First-principles data

crystal & system & functional & remark & result \\
\hline
HfCl₄ adsorbed on F-terminated Si(100)-(2×1) with one F per dimer atom & molecular adsorption, coverage 0.85 nm⁻² & r²SCAN+rVV10 & at best metastable, as a reacted form is lower in r2SCAN+rVV10 & shortest interfacial Hf-F bond, adsorbate Hf to substrate F 2.49 Å; maximum adsorption-induced Hf–Cl bond length change 0.039 Å \\
Hf(OMe)4 adsorbed on β-Si3N4(0001) with 6.0 F and 6.0 NH per nm² & molecular adsorption, coverage 0.67 nm⁻² & r²SCAN+rVV10 & at best metastable, as a reacted form is lower in r2SCAN+rVV10 & shortest interfacial Hf-F bond, adsorbate Hf to substrate F 2.38 Å; d_min(H···O) for N-H···O hydrogen bonds donated by the surface 2.01 Å; maximum adsorption-induced Hf–O bond length change 0.058 Å; maximum adsorption-induced C–O bond length change 0.022 Å \\